Simulation summary

clean AlN(10-10) surface, Al atom (bonded to 3 C, and to N of the surface) of intact adsorbed AlMe3, surface coverage 1.08 nm⁻² by PBEsol ΔSCF on r2SCAN+rVV10 geometries (remark: its lab check passed, but had no case like this; at best metastable, as a reacted form is lower) -> core-level Al 2p3/2 binding-energy shift (relative to the substrate's own line) 0.24 eV